DFT results

4H-silicon carbide, Mo_{Si} center, 4H polytype, charge +2, on the Si site with 4 C at 1.89 to 1.90 Å, atom: C with 3 Si at 1.93 to 1.94 Å and 1 Mo at 1.94 Å, 1.9 Å from the defect
functional: HSE06 ΔSCF on r2SCAN geometries
remark: such values missed their lab check
C 1s core-level shift relative to the same site in the perfect crystal: 1.36 eV
ΔEB(C 1s) relative to the perfect-crystal C site average: 1.34 eV

H transfer from adsorbed CNH to the Ni/Si-terminated NiSi(010) surface (unit cell with b < a < c) to give CN* and H*
functional: RPBE//rev-vdW-DF2
remark: not checked against measurements
reaction energy with each species adsorbed separately: -0.10 eV

formation of [Au(C₂H₇NO)(H₂O)]⁺ from [Au(H₂O)₂]⁺ and C₂H₇NO in aqueous solution with release of H₂O, ligand, in any protonation state: ethanolamine
functional: PBE0-D3(BJ)/SMD//B3LYP-D4 with 12 explicit outer waters
remark: the same calculation in ωB97M-V/SMD missed its lab check; the method's mean absolute error on like measurements is 2.2 log units
decadic logarithm of the complexation constant at 25 °C: 9.8

CH₃C(CH₂)CH₃(ads) → CH₃C(CH₂)CH₂(ads) + H(ads) on Si-terminated Mo₃Si(110)
functional: rev-vdW-DF2
remark: this method missed its lab check
intrinsic activation energy of the surface step, from the adsorbed reactant: 0.55 eV
Ea,app (from the gas-phase reactant): -0.05 eV

Na-Cd-Pb compound Na₂CdPb in F4̄3m, No. 216, cell and coordinates from the r²SCAN meta-GGA
functional: r2SCAN + Boltzmann transport with a constant relaxation time
remark: this method missed its lab check on Hall coefficients for a constant mean free path
ordinary Hall coefficient for ωcτ ≪ 1 at 295 K (RH < 0 for electrons): -54.0 ×10⁻¹⁰ m³/C

the reaction Ru(PhEt)(chd)* + O* → Ru(chd)* + cyclo[C(CH2CH3)(O)CHCHCHCHCH]* on Ru(0001), PhEt: ethylbenzene, chd: 1,3-cyclohexadiene
functional: RPBE//rev-vdW-DF2
remark: this method puts whole depositions too far uphill
reaction energy with each species adsorbed separately: -0.88 eV

MoF6 adsorbed on fluorinated α-Al2O3(0001), with 15.3 bridging F per nm², coverage 0.73 per nm², intact
functional: ωB97M-V//r2SCAN+rVV10
remark: not checked against measurements
adsorption energy (negative if bound): -0.26 eV

SiOCH, modeled as methylated amorphous SiO₂ with 2.8 Si-CH₃ and 1.4 OH per nm², reaction O-[C3H9Si]* + HfCl4 → O-HfCl3* + [C3H9Si]Cl at a full inhibitor layer of (dimethylamino)trimethylsilane (bound by SiMe3(NMe2) + H* → SiC3H9* + C2H7N; 0.7 per nm²), 1.45 nm² surface unit cell, gas-phase pressure of 10 Pa
functional: transition-state theory on ωB97M-V//r2SCAN+rVV10
remark: not checked against measurements; one patch of a glass that a learned potential made; the slab may have a lower form; with estimated vibrations
log10 k_fwd (k_fwd in s⁻¹, adsorbed reactant) at 250 °C: 1.3

glassy Al₂SiO₅, reaction Al-O + H2O → Al-OH + H-O of one molecule with one Al-O bond, single representative site, r(Al–O) = 1.8 Å, 4 O on the target Al, 3 Al on the leaving O, angles to the bond 123°/127°, before the molecule is introduced
functional: r2SCAN+rVV10
remark: a learned potential made the glass
partial charge of the attacked aluminum from Bader analysis: 2.50 e
Bader charge of the leaving oxygen: -1.66 e

polar orthorhombic ZrO₂ (space group 29) with cation-site Ba at 3.12% and compensating O vacancies on 1.56% of the O sublattice, (111) film, -2% biaxial strain, Zr₃₁BaO₆₃ SQS cell, homogeneous polarization switching with polar and spacer layers interchanged
functional: HSE06 on r2SCAN+rVV10 geometries
remark: not checked against measurements
barrier height for polarization switching: 36.2 meV per formula unit

hydroxylated m-HfO₂(1̄11) with terminal and bridging OH coverages of 2.3 and 2.3 nm⁻², Hf atom (in Cl2Hf; bonded to 2 Cl, and to 2 O of the surface) of the adsorbed product of the step O-H* + O-HfCl3* → (O)2HfCl2* + HCl (earlier: HfCl4 binds at O-H and loses Cl as HCl), coverage 0.76 × 10¹⁴ cm⁻²
functional: HSE06 ΔSCF on r2SCAN+rVV10 geometries
remark: its lab check passed, but had no case like this; the product may have lower forms; less sure for a transition metal in a compound
hafnium 4f7/2 core-electron binding energy shift (ΔCEBE) from the same level in the substrate: 0.45 eV

Al-doped Pbcn HfO₂ (6.25 cat.% Al) with compensating O vacancies on 1.56% of O sites, Hf₃₀Al₂O₆₃ SQS supercell, one configuration, matched to the polar phase's (001) plane at 0% biaxial strain, own lowest-energy orientation
functional: HSE06 on r2SCAN+rVV10 geometries
remark: not checked against measurements
energy above the polar Pca2_1 film: 8.1 meV per formula unit

reaction 3 [AlH(CH3)2]2(g) + 1/2 [ScBr3]2(g) → Al3Sc(s) + 3 Al(CH3)2Br(g) + 6 CH4(g)
functional: optB88-vdW//rev-vdW-DF2
remark: this method missed its lab check, putting depositions too far uphill
electronic reaction energy ΔEr: -1.50 eV
reaction free energy at 200 °C with each gas at 1 bar: -4.28 eV
reaction free energy at 300 °C with each gas at 1 bar: -4.91 eV
reaction free energy at 400 °C with each gas at 1 bar: -5.52 eV

wurtzite gallium(III) nitride, S_{N}–Hᵢ center, charge 0, atom: Ga with 1 H at 1.61 Å, 3 N at 1.95 to 1.96 Å and 1 S at 2.35 Å, 1.6 Å from the defect
functional: HSE06 ΔSCF on r2SCAN geometries
remark: such values missed their lab check, which had only other elements
ΔBE(Ga 2p) vs. defect-free bulk: -0.39 eV

rutile-structured TiO₂ with Ti-site Zr substitution (1 in 8 f.u.), epitaxial (110) film fully strained on a RuO₂ substrate, P1 phase, parent rutile axes a ≤ b
functional: r2SCAN+rVV10
remark: not checked against measurements; functionals give different space groups; for one orientation of the dopants
cell length a: 4.523 Å
lattice parameter b: 4.523 Å
unit cell parameter c: 3.106 Å
volume per formula unit: 31.77 Å3
maximum deviation of the cell angles from 90°: 0.8 °

the reaction Al(CH3)2Cl2* → Al(CH3)2Cl* + Cl* on Al-terminated Al3Ti(110)
functional: harmonic transition-state theory on RPBE//rev-vdW-DF2
remark: the saddle is mainly another motion than the bond's breaking
decadic logarithm of the forward rate coefficient in s⁻¹ at 200 °C: 6.1
decadic logarithm of the forward rate coefficient in s⁻¹ at 300 °C: 7.2
decadic logarithm of the forward rate coefficient in s⁻¹ at 400 °C: 8.0